First-principles data

| Crystal | Space group | Case | Method | Remark | Result |
|---|---|---|---|---|---|
| CuAg7O4 | R-3m | +1% biaxial strain in the (10-10) plane | PBE | - | atomic volume 17.8 Å^3/atom |
| Se₈Ta₃V | - | atomically thin sheet | LDA | doubtful | largest single-site spin moment (m_max) 0.258 μB |
| SnSi3Ge4 | P-43m | -1.5% biaxial strain in the (111) plane | PBEsol | - | unit cell dimension a 5.644 Å; density 4.560 g/cm^3; average nearest-neighbour interatomic distance 2.421 Å; minimum first-shell coordination distance d_min of Ge 2.401 Å; distance from germanium to the furthest atom in its first coordination sphere 2.566 Å |
| simple cubic Sn | - | - | PW91 | - | density of electronic states g(E) within roughly 0.4 eV on either side of the Fermi level 0.584 states/eV per atom; highest zone-center phonon frequency of the computed cell 108.2 cm⁻¹ |